| Crystal | Symmetry | Case | Method | Ionization potential [eV] |
|---|---|---|---|---|
| LaAg(SeO4)2 (001) | P-1 | O-terminated, with O and O beneath, from the bulk band edges | HSE06 | 7.9 |
| LiSr3IrO6 (110) | C2/c | O-terminated, with LiSr beneath, from the bulk band edges | r2SCAN | 3.8 |
| Sr2Ti6O13 | C2/m | (001) surface, ending in Sr (out of SrTi) over O, from the bulk band edges | r2SCAN+U | 2.7 |
| CaPb2UO6 (10-1) | P2_1/c | O-terminated, with O beneath, from the bulk band edges | r2SCAN | 5.7 |
| Cs(C2HO4)(C2H2O4)·2H2O (10-1) | P-1 | O-terminated, with 2 H beneath, from the bulk band edges | r2SCAN+rVV10 | 6.6 |
| hexaindium heptasulfide (10-2) | P2_1/m | In-terminated, with 2 S beneath, from the bulk band edges | r2SCAN | 5.1 |
| Ag2ZrTe3 (100) | C2/m | Ag-terminated, with Te beneath, from the bulk band edges | HSE06 | 4.9 |
| Hf2Pt2InSb (112) | I-42d | InSb-terminated, with 2 Pt beneath, from the bulk band edges | HSE06 | 4.8 |
| BaIrF6 | R-3 | (14-50) surface, ending in F (out of BaIrF2) over half a plane of F, half a plane of F, BaIrF (out of BaIrF2) and 2 F, from the bulk band edges | HSE06 | 8.4 |
| Cu2Mg7O9 | P-1 | (023) surface, ending in Cu2Mg7O9 over Cu2Mg7O9, from the bulk band edges | r2SCAN | 4.1 |
| MgBeSi2P4 (101) | I-4 | terminated by a half-occupied layer of Mg, with P and Be beneath, from the bulk band edges | r2SCAN | 5.3 |
| orthorhombic perovskite YGaO3 (110) | - | O-terminated, with a half-occupied layer of O and Y beneath, from the bulk band edges | HSE06 | 8.1 |
| MnIn2Zr2S6 (10-1) | C2/m | terminated by 3 S, with MnIn2Zr2 beneath, from the bulk band edges | HSE06 | 4.7 |
| C8HN4O2Rb | P21/c | (101) surface, ending in OH (out of C3OH) over CN (out of CN2), half a plane of Rb2C8O2N2, N (out of CN2), 3 C (out of C3OH) and N, from the bulk band edges | HSE06 | 6.0 |
| CrTiWO6 (100) | P4_2nm | terminated by 3 O, with CrTiW beneath, from the bulk band edges | r2SCAN+U | 6.4 |
| YOF | P21/c | (11-1) surface, ending in F over O, from the bulk band edges | r2SCAN | 6.6 |